DFT results

1. tetragonal Ti$_{2}$Nb$_{2}$Ir (space group I4/mmm): r²SCAN electrons per atom (filled shells, Ti 3d) 2.8, band centre from the Fermi level (filled shells, Ti 3d) -1.87 eV, electrons per atom (filled shells, Nb 4d) 4.4, band centre from the Fermi level (filled shells, Nb 4d) -1.70 eV, electrons per atom (filled shells, Ir 5d) 8.0, band centre from the Fermi level (filled shells, Ir 5d) -3.48 eV